DFT results

Compound; System; Functional; Shortest V–O bond distance to the ligand's carboxyl O [Å]; Longest bonded V–O(carboxy) distance [Å]; V–O_oxo distance [Å]; V–OH bond length [Å]; Shortest V–O(water) distance [Å]; Maximum V–O(water) bond length [Å]
monocation [VO(C₂HO₄)(OH)(H₂O)₂]⁺ in water solution; "distorted octahedral, singlet, ligand bound by 2 carboxyl O, protonated at carboxyl O; ligand, in any protonation state: oxalate"; B3LYP-D4/C-PCM with no outer waters; 1.924; 2.126; 1.561; 1.749; 2.012; 2.284